First-principles data

Task: estimate the rev-vdW-DF2 result for SiH2OC(CH3)(CHC(CH3)(O)) adsorbed on the Ir (211) facet (remark: this method missed its lab check; a pose with a barely broken bond is lower; some starts fell apart, so it may be short-lived).
Answer: ΔE_f [CH4(g)/H2O(g)/SiH4(g)/H2(g) reference] 1.43 eV

Q: What does PBE0-D3(BJ)//ωB97X-D3(BJ) give for the gas-phase ion-pair formation e⁻ + Se(vinyl)Cl → SeCl⁻ + C2H3⁺ + e⁻ (remark: not checked against measurements)?
A: The thermodynamic threshold (T = 0 K) is 9.39 eV.

Task: estimate the CCSD(T)//ωB97X-D3(BJ) result for the gas-phase electron–SiHFBrI collision process yielding the SiHFI⁺ fragment ion, a neutral Br atom and 2 free electrons (remark: not checked against measurements).
Answer: thermodynamic threshold (T = 0 K) 11.66 eV

Task: estimate the rev-vdW-DF2 result for Cu(hfac)2 adsorbed on Al-terminated θ-CuAl2(001) precovered with 3.8 C2H5 per nm² (1.83 nm² cell, hfac: hexafluoroacetylacetonate) (remark: the surface itself rearranges).
Answer: q_Bader(ads) -4.97 e, ΔΦ_ads 0.44 eV and highest-frequency harmonic mode of the adsorbate 3131 cm^-1

Q: What does PBEsol (partly with r2SCAN force constants) + T-matrix and Boltzmann transport give for Pb on Al's site in alpha-Al2O3 (space group R-3c) (charge +1, no free-carrier scattering, 1e20 defects/cm³, averaged over directions) (remark: the same calculation in r2SCAN missed its lab check on dopants that give free carriers; the defect's scattering is probably a little low; may not be converged in the phonon mesh)?
A: The phonon thermal conductivity at 200 K is 35.9 W/mK, the phonon thermal conductivity at 400 K is 18.6 W/mK and the phonon thermal conductivity at 600 K is 13.0 W/mK.

Q: What does PBEsol give for the H impurity in the coherent twin boundary (Σ3 [1-10](111) symmetric tilt) of FCC Cu (segregant areal density 1.51 nm^-2) (remark: the same calculation in r2SCAN missed its lab check; the solute's site lies off the boundary plane)?
A: The minimum segregation energy over all sites, relative to the most stable bulk Cu site (negative if bound) is -0.01 eV.

Q: What does LDA give for polar orthorhombic (space group No. 29) ZrO2 with Ca on 3.12% of cation sites, compensating V_O on 1.56% and uncompensated V_O on 1.56% of O sites (zero stress, one Zr31CaO62 special quasirandom structure (SQS)) (remark: not checked against measurements)?
A: The Hill bulk modulus, B_H is 217 GPa and the Hill-averaged shear modulus is 99 GPa.

Task: estimate the one-shot HSE06 on r2SCAN+rVV10 orbitals and geometries result for an unsupported (001) nanosheet comprising 6 cationic layers of m-HfO2 (P21/c) (both surfaces substituted, each with 1 × (3 O → 2 N) per 26 Å²) (remark: not checked against measurements).
Answer: specific surface energy (mean of both faces, relative to the crystal and free NH3 and H2O at 0 K) 4.65 J/m2, formation energy relative to bulk monoclinic P21/c and gas-phase NH3 and H2O at 0 K 1276.0 meV per cation, reaction energy ΔE of the bare slab with NH3, giving off H2O, per 3 O removed and 2 N incorporated (ΔE < 0 favourable) 4.996 eV and ionization potential change ΔI compared with the bare slab (bulk valence band top to vacuum level, both faces averaged) 0.31 eV

Task: estimate the r2SCAN+rVV10 result for the band of the twist of NH2 bonded to Al and Hf (mixed with the bend of NH bonded to three Al; wag of NH2 bonded to Al and Hf; one mode per cell) at the reacting site after the step N-H* + HfCl4 → N-HfCl3* + HCl on AlN(10-10), with one NH2 on each top Al and one H on each top N (0.9 nm² cell) (remark: noisy force constants; the product may have lower forms).
Answer: ω_harm 859 cm^-1

Q: What does PBEsol give for He migration by the interstitial mechanism in hcp Co (space group P63/mmc) (path: the lowest for long-range travel) (remark: a rival form or path lies close; the same calculation in RPBE missed its lab check)?
A: The lowest principal value of the migration dipole tensor, P_saddle − ⟨P_ground⟩ with the ground state averaged over its orientations (positive when it dilates the lattice) is -1.9 eV, the intermediate principal value of the saddle-point elastic dipole tensor relative to the orientation-averaged ground state (positive = expansive) is 0.3 eV and the max. principal value of the migration dipole tensor, transition state minus orientational average of the ground state (> 0 for expansion) is 4.4 eV.

Task: estimate the ωB97M-V//ωB97X-D3(BJ) result for the gas-phase dissociation Ir(hfac)(CO)⁻ → Ir(CO)⁻ + hfac (hfac: hexafluoroacetylacetonato) (remark: not checked against measurements).
Answer: ΔE_diss(0 K) 5.21 eV

Q: What does ωB97X-D3(BJ) give for gaseous SiMe2(NHSiMe3) (name: dimethyl(trimethylsilylamido)silicon)?
A: The silicon–carbon distance (centre to ligand) is 1.882 angstrom, the silicon–nitrogen distance (centre to ligand) is 1.732 angstrom, the C-Si-C angle (at the central atom) is 110 degrees and the C-Si-N angle (at the central atom) is 109 degrees.

Q: What does ωB97X-D3(BJ) give for gaseous NiHF⁻ (doublet, anion of: fluorohydridonickel)?
A: The harmonic wavenumber of normal mode 1 of 3 in order of increasing frequency is 369 cm^-1, the harmonic wavenumber of normal mode 2 of 3 in order of increasing frequency is 494 cm^-1 and the harmonic wavenumber of normal mode 3 of 3 in order of increasing frequency is 1626 cm^-1.

Task: estimate the rev-vdW-DF2 result for a surface-bound NH3 layer on (010)-oriented ScSi with scandium–silicon termination (unit cell with c < a < b) (periodic surface cell of 1.16 square nanometres) (remark: not checked against measurements).
Answer: average adsorption energy per adsorbate at a coverage of 0.9 nm⁻² (negative if bound) -1.03 eV and average adsorption energy per adsorbate at a coverage of 3.4 nm⁻² (negative if bound) -0.99 eV

Q: What does rev-vdW-DF2 give for SiIN(CH3)2(ads) on TiSi(210) (Si-term., b < c < a)?
A: The q_Bader(ads) is -0.56 e, the work function shift on adsorption at 1 adsorbate per 0.97 nm² is -0.48 eV and the highest-frequency harmonic mode of the adsorbate is 3014 cm^-1.

Task: estimate the LAK on r2SCAN geometries result for a Zn atom (neighbours O at 1.90, 1.96 and 1.99 Å; nearest metal Zn at 2.64 Å; 1.96 Å from the defect) at an O vacancy (charge +1; the missing O was bonded to 4 Zn; nearest metals Zn at 1.9 Å, Zn at 2.0 Å, Zn at 2.8 Å, Zn at 2.9 Å and Zn at 3.2 Å) in a-InGaZnO (In:Ga:Zn = 1:3:6) (remark: a learned potential made the glass; this form is never the stable one in HSE06).
Answer: s-projected atomic spin population (PAW sphere) 0.054 electrons, n_p↑ − n_p↓ within the atomic PAW sphere 0.050 electrons and d spin density integrated over the atom's PAW sphere 0.009 electrons

Q: What does PBEsol ΔSCF on r2SCAN+rVV10 geometries give for a surface Si atom (bonded to 4 Ni and Si, and to S of the adsorbate; 0.1 Å above the adsorbate-free surface's top heavy atom) beside reacted SOCl2 (split into OS (on Ni and Si) and 2 × Cl (on Si)) on bare Pnma-NiSi(010) (shortest cell edge along b) (adsorbed at a surface density of 0.89 × 10¹⁴ per cm²) (remark: its lab check passed, but had no case like this; the thin slab distorts; the surface is metastable, as it has a lower form; other products may be lower)?
A: The BE(Si 2p3/2) relative to the Fermi edge with single-line experimental calibration is 99.64 eV and the Si 2p3/2 chemical shift referenced to the substrate's own Si 2p3/2 line is -0.12 eV.

Task: estimate the PBEsol on rescaled r2SCAN geometries result for a free-standing 0.46 nm thick (112) film of Al3Ti (space group I4/mmm) (D022 structure, 2 atomic layers, 300 K, current along [1-10]) (remark: not checked against measurements; functionals differ widely on its moments).
Answer: width-normalised Sharvin conductance G_Sh/W 2.28 G₀/nm, area-normalized ballistic conductance 0.387 ×10¹⁵ S/m², ballistic conductance per unit area relative to bulk 0.791 and electrical conductivity normalized to the bulk value for the same constant relaxation time 0.559

Q: What does HSE06 + Boltzmann transport with a constant mean free path give for orthorhombic Ca2Pd2Ge (space group #43) (r2SCAN-optimized geometry with lattice parameters c < a < b) (remark: the same calculation in r2SCAN missed its lab check; the mean Hall coefficient's sign depends on the scattering that is assumed; so anisotropic that a polycrystal's value can lie far from the mean)?
A: The ordinary Hall coefficient for B ∥ a and ω_cτ ≪ 1 at 295 K (R_H < 0 for electrons) is -84.1 ×10⁻¹⁰ m³/C, the low-field Hall coefficient R_0 for H ∥ b at T = 295 K is -93.2 ×10⁻¹⁰ m³/C, the low-field ordinary Hall coeff. (295 K, B ∥ c, n-type negative) is -16.4 ×10⁻¹⁰ m³/C and the orientation-averaged normal Hall coefficient at 295 K (low field, negative for n-type conduction) is -64.6 ×10⁻¹⁰ m³/C.

Task: estimate the PBEsol + non-self-consistent spin-orbit coupling on rescaled r2SCAN geometries result for a free-standing 1.06 nm diameter [100] nanowire of Nb (space group Im-3m) (16 atoms per repeat) (remark: run without spin, though it may be magnetic).
Answer: electronic density of states at the Fermi energy, N(E_F) 1.39 states/(eV atom)

Task: estimate the PBEsol ΔSCF on HSE06 geometries result for an O atom (bonded to 3 Hf at 2.00 to 2.08 Å; 1.0 Å into the amorphous HfO2 from the SiO2/HfO2 interface nearest the channel's lower face) in a stack of Al-doped HfO2/SiO2 on Si(001) (remark: atoms' shifts narrowly missed their lab check; one small model of the interface; a final state kept from drawing electrons into an empty level; includes this model's interface dipole).
Answer: ΔBE(O 1s) vs. the interior mean of the a-SiO2 on the channel's top surface -1.02 eV, ΔE_init(O 1s) relative to the mean binding energy inside the a-SiO2 on the channel's upper face 0.19 eV and final-state term of ΔBE(O 1s) vs. avg. BE inside a-SiO2 on the channel's top side -1.21 eV

Task: estimate the r²SCAN result for cubic GaAs (space group #216) (under (110)[1-10] shear, all other stress components relaxed).
Answer: minimum acoustic wave modulus ρv_min² (31.5% shear strain) 5.0 GPa

Q: What does LDA give for a rutile cell of 8 TiO2 formula units in which zirconium replaces 1 of the titanium atoms (monoclinic Cm structure, (110) film constrained to the SnO2 lattice, directions refer to the ideal rutile cell, taking a ≤ b) (remark: not checked against measurements; functionals give different space groups; for one orientation of the dopants; undoped rutile TiO2 comes out much too soft; includes local shifts around the defects)?
A: The mean polar off-centring of titanium along the a axis is 0.015 angstrom, the average Ti polar off-centering along b is 0.015 angstrom and the c component of the average Ti polar displacement is 0.155 angstrom.

Q: What does PBEsol give for TiO2 in the rutile structure with Al on 1 of the Ti sites and F on 1 of the O sites in 8 formula units (lowest-energy configuration found, (110) film under +2% biaxial strain, space group P1, ideal rutile axes with a ≤ b) (remark: not checked against measurements; the cell is polar, so this may be a frozen ferroelectric's response; undoped rutile TiO2 comes out much too soft; includes local shifts around the defects)?
A: The ionic polarization P_ion (nominal charges) is 3.2 μC/cm².

Task: estimate the r²SCAN result for N on O's site in amorphous In-Ga-Zn oxide (In:Ga:Zn = 4:1:1) (charge 0, with N bonded to In at 2.12 Å, In at 2.14 Å, In at 2.18 Å, In at 2.27 Å) (remark: a learned potential made the glass).
Answer: Bader effective charge of that N -1.23 e

Q: What does PBEsol (partly with r2SCAN force constants) + T-matrix and Boltzmann transport give for Au on Ga's site in ZnInGaO4 (space group R3m) (ordered model, neutral, 1e20 defects/cm³) (remark: the same calculation in r2SCAN missed its lab check; the real, disordered material conducts heat much less well)?
A: The average phonon-defect scattering rate at 0.5 THz due to force-constant changes only is 0.021 ns⁻¹, the average phonon-defect scattering rate at 1 THz due to force-constant changes only is 0.33 ns⁻¹, the average phonon-defect scattering rate at 1.5 THz due to force-constant changes only is 2.5 ns⁻¹, the average phonon-defect scattering rate at 2 THz due to force-constant changes only is 67 ns⁻¹, the average phonon-defect scattering rate at 3 THz due to force-constant changes only is 55 ns⁻¹ and the average phonon-defect scattering rate at 4 THz due to force-constant changes only is 41 ns⁻¹.

Task: estimate the transition-state theory on optB88-vdW//r2SCAN+rVV10 result for MoOCl4 adsorbed on a full inhibitor layer of trimethoxy(propyl)silane (bound by Si(nPr)(OMe)3 → SiC5H13O2* + CH2O* + ½ H2; 2.0 per nm²), less one molecule per cell, on clean W(110) (1.48 nm² supercell, gas pressure 10 Pa) (remark: not checked against measurements; the reference layer relaxed to a lower form; with estimated vibrations).
Answer: log10(equilibrium coverage) of the molecularly adsorbed species at 400 °C, as a fraction of sites and with reactions neglected 0.0

Q: What does r²SCAN give for regular O atom near the a-HfO2/a-InGaZn4O7 interface (3.7 Å into the amorphous HfO2 from interface 1, total charge +1, reaction: O-H → H on another O, sought towards the channel's middle) (remark: one path at one site in one model; not checked against measurements)?
A: The E_a,fwd is 0.66 eV, the reverse energy barrier is 0.22 eV and the energy difference between final and initial states, E_f − E_i is 0.44 eV.

Q: What does RPBE//rev-vdW-DF2 give for an adlayer of CHC on Al/Ru-terminated RuAl(110) (1.01 nm² cell) (remark: not checked against measurements; at best metastable in rev-vdW-DF2; a forced packing, past saturation)?
A: The integral formation energy per adsorbate at 8.9 nm⁻², CH4(g)/H2(g) references is 3.93 eV.

Q: What does r2SCAN ΔSCF give for an O atom (neighbours Zn at 1.93 Å (which has 5 O), Zn at 1.94 Å (3 O), Zn at 2.03 Å (5 O), In at 2.17 Å (6 O); 3.0 Å from the defect) at an O vacancy holding one H (charge -1; as H on metal; the missing O was bonded to 4 Zn; nearest metals Zn at 1.8 Å, Zn at 1.9 Å, Zn at 2.4 Å, Zn at 2.6 Å and Zn at 3.2 Å) in non-crystalline In-Zn oxide of metal composition In:Zn = 1:5 (remark: not checked against measurements; a learned potential made the glass; it may ionize in a larger cell; metals trap two of the electrons, and in HSE06 such forms are almost never as stable as charge +1; without the cell's charged background, about 0.2 eV higher per unit of positive charge)?
A: The E_B(O 1s) − ⟨E_B(O 1s, defect-free film)⟩ is -0.48 eV.

Q: What does HSE06 give for Cu on Zn's site next to a vacancy of O in wurtzite ZnO (space group P63mc) (in its lowest form at each charge) (remark: not checked against measurements)?
A: The Ω_rel for q = +2 with E_F at the valence-band maximum is 13.4 Å^3, the charge-state +2 relaxation volume, Fermi level pinned to the conduction band edge is 18.6 Å^3, the linear strain dependence of the formation energy under in-plane biaxial tension on (001), defect charge +2, Fermi level pinned at the valence band edge is -210 meV/%, the dE_f/dε for uniaxial stress ∥ [100] (ε > 0 in tension, q = +2, E_F = E_VBM, min. over orientations) is -71 meV/% and the strain coefficient of the formation energy (tension positive) for uniaxial loading along [100] with free lateral relaxation, most positive over orientations, charge +2, Fermi level at E_V is -53 meV/%.

Q: What does HSE06 ΔSCF on r2SCAN geometries give for Au_i in beta-Si3N4 (charge -1, atom: N with 3 Si at 1.72 to 1.77 Å, 4.4 Å from the defect) (remark: such values missed their lab check)?
A: The nitrogen 1s core-electron binding energy minus its value at the same site in the defect-free lattice is -0.58 eV and the N 1s XPS chemical shift vs. the mean of all nitrogen sites in the defect-free crystal is -0.88 eV.